r²SCAN predicts that SmThN2 (R-3m) has a formation energy from the elements of -1.76 eV atom⁻¹.
r2SCAN+rVV10 gives KCd3Cl7·4H2O (P21/m) a formation energy from the elements of -1.33 eV atom⁻¹.
r2SCAN+rVV10 gives BaAl2Ge2 (I4/mmm) a formation energy from the elements of -0.50 eV atom⁻¹.
r2SCAN+rVV10 predicts that NbC2O4 (P-1) has a formation energy from the elements of -1.62 eV atom⁻¹.
r²SCAN predicts that Sn3Y2La2Si (Amm2, orthorhombic) has a formation energy from the elements of -0.81 eV atom⁻¹.
r²SCAN gives BeNbGe (P63/mmc, hexagonal) a formation energy from the elements of -0.25 eV atom⁻¹.
r²SCAN predicts that Ag2HgI4 (P21) has a formation energy from the elements of -0.31 eV atom⁻¹.
r²SCAN predicts that SnAgLiNa (F-43m, cubic) has a formation energy from the elements of -0.21 eV atom⁻¹.
HSE gives BiCsOSe (Cmc21, orthorhombic) a formation energy from the elements of -0.99 eV atom⁻¹.
r²SCAN predicts that BiCe2ON (I-4m2, tetragonal) has a formation energy from the elements of -2.18 eV atom⁻¹.
r2SCAN+rVV10 predicts that HgBa2As2 (Pmma, orthorhombic) has a formation energy from the elements of -1.04 eV atom⁻¹.
r²SCAN predicts that GaCuSi2As4 (Pc, monoclinic) has a formation energy from the elements of -0.20 eV atom⁻¹.
GGA-PBE gives NiSbTe (P3m1, trigonal) a formation energy from the elements of -0.19 eV atom⁻¹.
r²SCAN predicts that Co2YbSi2 (I4/mmm, tetragonal) has a formation energy from the elements of -0.68 eV atom⁻¹.
r²SCAN gives TaZrCN (P4/mmm, tetragonal) a formation energy from the elements of -1.11 eV atom⁻¹.
r²SCAN gives Au5Na3K2H15 (C2/m, monoclinic) a formation energy from the elements of -0.18 eV atom⁻¹.
r²SCAN predicts that CaP5 (P-1) has a formation energy from the elements of -0.40 eV atom⁻¹.
r²SCAN gives ordered AgTe0.25S1.75 (Pm, monoclinic) a formation energy from the elements of -0.06 eV atom⁻¹.
r²SCAN predicts that Th3Ge3BH2 (P-62m, hexagonal) has a formation energy from the elements of -0.65 eV atom⁻¹.
r²SCAN predicts that PbPt4Sb3 (Imm2, orthorhombic) has a formation energy from the elements of -0.41 eV atom⁻¹.
r²SCAN gives ZrTaWTc3 (P3m1) a formation energy from the elements of -0.38 eV atom⁻¹.
r²SCAN predicts that NbK2SbO6 (I4/mmm, tetragonal) has a formation energy from the elements of -2.27 eV atom⁻¹.
r²SCAN gives KNaV2O6 (C2/c) a formation energy from the elements of -2.54 eV atom⁻¹.
r2SCAN+rVV10 gives ScAl3C3 (R-3m) a formation energy from the elements of -0.45 eV atom⁻¹.
r²SCAN predicts that Zn4Pr2BaS8 (P2/m, monoclinic) has a formation energy from the elements of -1.51 eV atom⁻¹.
r²SCAN predicts that Mn2MgAs2 (P-3m1, trigonal) has a formation energy from the elements of -0.55 eV atom⁻¹.
r²SCAN gives Cu2ZnS3 (P63/mmc) a formation energy from the elements of -0.33 eV atom⁻¹.
GGA-PBEsol gives Al2Pt2Y (I4/mmm, tetragonal) a formation energy from the elements of -1.10 eV atom⁻¹.
GGA-PBEsol predicts that sodium aluminium hydride (I-4, tetragonal) has a formation energy from the elements of -0.09 eV atom⁻¹. Experiment gives NaAlH4 (I41/a) a formation enthalpy of -27 kcal/mol (298 K, crystalline).
r2SCAN+D4 predicts that rock salt germanium(II) selenide (Fm-3m, cubic) has a formation energy from the elements of -0.15 eV atom⁻¹. Experimentally, GeSe (Pnma) has a formation enthalpy of -50.3 kJ/mol (298.15 K).
GGA-PBEsol predicts that K2BaTi2N4 (I41/acd) has a formation energy from the elements of -0.96 eV atom⁻¹.
r²SCAN predicts that CsCl-type PdLi (Pm-3m, cubic) has a formation energy from the elements of -0.39 eV atom⁻¹.